Calculated properties

GGA-PBEsol run on Zr3AgZn2 [P4/mmm, tetragonal], Hf atom occupying a Zr lattice site (13-fold site), 1/12 substitution finished: substitution energy = 0.14 eV
PET-OMat-S (machine-learned potential) run on CdHgTe2 [P3121, trigonal], neutral Te monovacancy, 36-atom supercell, elemental reference states finished: formation energy = 0.97 eV
r²SCAN run on In2BSb3 [I-4m2] finished: volume = 29.0 Å³ per atom
r2SCAN+rVV10 run on Sc8Pt6SnGe [Fmm2, orthorhombic] finished: calculated band gap = 0.00 eV
vdW-DF2 run on PtSTe [P21/m], (001) surface, 13.4 Å film finished: calculated band gap = 0.00 eV
r²SCAN run on Ti3AlO [Cmcm, orthorhombic], neutral Al monovacancy, simulation box of 30 atoms (remark: doubtful: the average over energy may be far from the value at the Fermi level itself, and can even change the other way) finished: density of states within about 0.4 eV of the Fermi level = 0.643 states/eV per atom
HSE06 run on In3AlGaPAs4 [C2, monoclinic] finished: formation energy = -0.42 eV per atom
r²SCAN run on RbMgIrCl6 [P312, trigonal], neutral F in an interstitial position, 27-atom supercell, elemental reference states finished: formation energy = -1.39 eV
r²SCAN run on Mg4Ag3Ga [P4/mmm, tetragonal], Cd atom occupying an Ag lattice site (site 2 of 2), 1/12 substitution (remark: doubtful: the k-mesh, or the interpolation on it, may be too coarse) finished: lattice constant a = 3.230 Å, lattice constant c = 14.09 Å
GGA-PBEsol run on Ac2PH2Br [P-3m1], neutral Ac vacancy, 24-atom cell, from the pure elements finished: formation energy = 6.60 eV
BLYP run on Fe3O4 [I41/amd, tetragonal] finished: density of states within about 0.4 eV of the Fermi level = 0.969 states/eV per atom, spin polarisation near the Fermi level = -27.03 %, largest spin moment on one atom = 3.911 μB [experimental value: Fe3O4 (Fd-3m): ordered moment 3.6 μB (single crystal, for Fe, 298 K, B (octahedral) site, possibly 1.2% Ti, room temperature uncertain)]
r²SCAN run on GaAl3N3P [Cm, monoclinic] finished: lattice constant a = 5.636 Å, lattice constant b = 3.254 Å, lattice constant c = 22.00 Å
HSE06 run on PtPdAl [Pnma, orthorhombic], Zn atom occupying an Al lattice site, 1/8 substitution finished: density of states within about 0.4 eV of the Fermi level = 0.264 states/eV per atom
BEEF-vdW run on HCrO2 [Pc], Mn substituting for Cr, 1 in 12 finished: net spin moment of the cell = 1 μB, largest spin moment on one atom = 3.642 μB
HSE06 run on MgGa2Se4 [P-42m, tetragonal] finished: elastic constant C44 = 24.81 GPa, Poisson's ratio (Hill average) = 0.266, longitudinal speed of sound in a polycrystal = 3.949 km/s, transverse speed of sound in a polycrystal = 2.229 km/s, elastic Debye temperature = 251.0 K
GGA-PBEsol run on Mg6ZrSc7 [Amm2, orthorhombic] finished: volume = 22.9 Å³ per atom
r²SCAN run on Ni3Si [Pm-3m], Mg substituting for Ni, 1 in 24 finished: density of states within about 0.4 eV of the Fermi level = 0.485 states/eV per atom
GGA-PBEsol run on Ag2CdSiS4 [Pmn21], Hf substituting for Cd, 1 in 4 finished: substitution energy = 0.54 eV
r²SCAN run on Rh2Pt3 [I4/mmm], (110) surface, 3.9 Å film finished: mean distance to the nearest neighbour = 2.624 Å, distance between the film's outermost nuclei = 1.877 Å, shortest distance between two atoms = 2.609 Å
GGA-PBEsol run on Sr2ScRuO6 [C2/m, monoclinic], neutral O monovacancy (5-fold site), 30-atom supercell, elemental reference states (remark: not the ground state) finished: formation energy = 3.72 eV
SOGGA run on LaPtAs [P63/mmc, hexagonal], Al atom occupying an As lattice site, 1/12 substitution finished: density of states within about 0.4 eV of the Fermi level = 0.382 states/eV per atom
GGA-PBEsol run on TaNb2WP4 [Pmm2], neutral Nb-on-W antisite, 32-atom cell finished: density of states within about 0.4 eV of the Fermi level = 0.313 states/eV per atom
optB88-vdW run on BaAgI3(001) surface [C2/m, monoclinic], 10.2 Å thick film finished: electron affinity = 3.07 eV
HSE12 run on CaPd2InGa, film with its surfaces parallel to the (100) planes, ca. 9 Å thick, in the ordered crystal's own setting, outermost Ga sites occupied by Al finished: work function = 3.81 eV
vdW-DF-cx run on SrRuGe3(100) surface [I4mm, tetragonal], 6.6 Å thick film (remark: doubtful: it includes the strain energy of another functional's geometry) finished: surface energy = 1.13 J/m²
GGA-PBEsol run on Cr5Pt3 [Cmmm, orthorhombic], Au atom occupying a Pt lattice site (next to 8 Cr and 4 Pt), 1/12 substitution (remark: doubtful) finished: substitution energy = 1.01 eV
LAK run on NiGe2 [Fm-3m, cubic], neutral Ge-on-Ni antisite, Ni-rich limit, 24-atom supercell (remark: doubtful: it includes the strain energy of another functional's geometry) finished: formation energy = 2.92 eV
HISS run on In2Al3N5(100) surface [C2, monoclinic], 7.3 Å thick film finished: calculated band gap = 1.94 eV
LDA (VWN) run on Co3PdNi [Cmcm, orthorhombic] finished: net magnetic moment = 1.19 μB per atom
GGA-PBEsol run on MgAg3Ga3(11-20) surface [R-3m, rhombohedral], 8.3 Å thick film (remark: doubtful) finished: density of states within about 0.2 eV of the Fermi level = 0.311 states/eV per atom
HISS run on Zr6PdTe2(10-10) surface [P-62m, hexagonal], 20.0 Å thick film finished: work function = 3.82 eV
r²SCAN run on SrAg2Te2 [P-3m1, trigonal], neutral Ag monovacancy, 45-atom supercell, elemental reference states finished: formation energy = 0.58 eV